First-principles data

niobium nitride in No. 187, vacancy-mediated Cu diffusion, on the N sublattice, in a pair with one N vacancy by DFT-r2SCAN (remark: not checked against measurements; activation energies built on it missed their lab check) → activation energy for migration within the (001) plane 2.87 eV, upper bound on the migration barrier for three-dimensional diffusion 5.29 eV, highest transition-state energy among the impurity hops, referenced to the ground-state impurity–vacancy complex 0.51 eV